Calculated properties

compound	space group	case	method	remark	result
Ti₄GaC₂S	P6̄m2, no. 187	Ge at the Ga position (Ge_Ga), substituted fraction x = 1/4	rev-vdW-DF2	doubtful: it includes the strain energy of another functional's geometry	ΔE_sub -0.5 eV
Li2TlI3	P-4m2	neutral Tl vacancy, 48-atom cell	HSE06	-	calculated widest band gap in the vicinity of the Fermi level 3.672 eV; total spin magnetic moment of the cell 1 μB; largest local magnetic moment (spin contribution) 0.051 μB
Nb₃WSi₂C₆	P3m1, no. 156	neutral Si vacancy defect (Vac_Si) (site 1 of 2), 36-atom cell, μ_i = μ_i(pure element)	r²SCAN	-	formation energy 3.7 eV
ordered Sc₀.₇₅Al₀.₂₅N	Pmmn, no. 59	(001) surface plane, 12.3 Å thin film	r²SCAN	-	ionisation energy 3.3 eV
PtPdCu2	Fm-3m	(110) surface, 8.4 Å film	r²SCAN+SOC	-	surface energy γ 1.7 J/m2
Ni₈Cu₃	C2/m, no. 12	neutral Cu-on-Ni antisite (Cu_Ni) (next to 2 Cu and 10 Ni), periodic cell with 33 atoms	N12	-	density of states within about 0.4 eV of the Fermi energy 1.450 states/eV per atom; spin polarization around the Fermi energy -37.10 %; total spin magnetic moment of the cell 8.627 μB; largest local magnetic moment (spin contribution) 0.497 μB
BaIn₃Bi₂	C2/m, no. 12	(110) surface plane, 15.9 Å thin film	PBEsol	-	density of states within about 0.2 eV of the Fermi energy 0.387 states/eV per atom
Y₅Sn₃	P6₃/mcm, no. 193	Lu at the Y position (Lu_Y) (15-fold site), substituted fraction x = 1/20	PBEsol	-	ΔE_sub 0.3 eV